Calculated properties

At the r²SCAN level, hexagonal Ru4Rh3Ni(11-20) surface (#187) (thickness t = 5.4 Å) shows a work function φ of 4.5 eV.
At the vdW-DF-C09 level, rhombohedral Au7Ag6(10-11) surface (#166) (thickness t = 9.3 Å) shows a work function φ of 4.6 eV.
At the r²SCAN level, hexagonal Hf3Zr3GaSb2(10-10) surface (#189) (thickness t = 6.5 Å) shows a work function φ of 3.8 eV.
According to GGA-PBEsol, the (110) surface of RhAg3Zn4 (P4/mmm) (10.8 Å film) has a work function φ of 4.7 eV.
At the r2SCAN+rVV10 level, tetragonal Ni7GaP2(100) surface (#139) (thickness t = 7.2 Å) shows a work function φ of 4.8 eV.
According to GGA-PBEsol, the (101) surface of PtTe (P42/mmc) (3.4 Å film) has a work function φ of 5.6 eV.
At the r²SCAN level, tetragonal HfVGe(100) surface (#129) (thickness t = 7.3 Å) shows a work function φ of 4.2 eV.
According to vdW-DF3-opt1, the (110) surface of MgRhNiIn (F-43m) (4.4 Å film) has a work function φ of 4.1 eV.
At the r²SCAN level, a thin (101)-oriented layer of GdCo2B2 (thickness ≈ 10 Å, Ir substituted for the outermost Co) shows a work function φ of 5.1 eV.
According to GGA-PBEsol, tetragonal Mo3Ge2Si4(001) surface (#139) (thickness t = 11.9 Å) has a work function φ of 4.5 eV.
According to r2SCAN+D4, the (110) surface of Ga7Al3 (C2/m) (15.3 Å film) has a work function φ of 4.3 eV.
According to r²SCAN, a thin (001)-oriented layer of ZrTiSn (film thickness ~8 Å, plane indexed on the ordered lattice, Pb replacing the outermost Sn atoms) has a work function φ of 3.3 eV.
At the GGA-PBEsol level, tetragonal Au5Ag4Ge(101) surface (#123) (thickness t = 8.6 Å) shows a work function φ of 4.7 eV.
At the r2SCAN+D3(BJ) level, monoclinic IrBiO4(001) surface (#14) (thickness t = 7.3 Å) shows a work function φ of 5.3 eV.
According to MVS, orthorhombic IrPdSi2(010) surface (#26) (thickness t = 6.1 Å) (remark: doubtful) has a work function φ of 4.3 eV.
According to r²SCAN, cubic MgTiAuAg(110) surface (#216) (thickness t = 4.6 Å) has a work function φ of 4.2 eV.
According to r²SCAN, a Bi dopant on a Sn site (BiSn) (next to 4 S and 2 Te) in a sheet of Sn2S3Te (on 1 of 12 sublattice sites) has a work function φ of 6.1 eV.
At the GGA-PBEsol level, a thin (110)-oriented layer of Ti3Co2Cu (roughly 8 angstroms thick) shows a work function φ of 4.0 eV.
According to r2SCAN+SOC, tetragonal YZr4Ru5(110) surface (#123) (thickness t = 9.2 Å) has a work function φ of 4.1 eV.
According to GGA-PBEsol, the (010) surface of Ag4SiSe4 (Cm) (13.2 Å film) has a work function φ of 5.4 eV.
According to HSE, orthorhombic HfCoAs(100) surface (#62) (thickness t = 9.6 Å) has a work function φ of 4.5 eV.
At the r²SCAN level, a thin (101)-oriented layer of La3Ta2N6 (thickness ≈ 12 Å, Cr substituted for the outermost Ta) shows a work function φ of 3.2 eV.
At the GGA-PBEsol level, tetragonal Mg2Y3In(110) surface (#123) (thickness t = 5.3 Å) shows a work function φ of 3.7 eV.
At the LDA level, L21 MnCo2Al(110) surface (thickness t = 4.0 Å) shows a work function φ of 4.7 eV.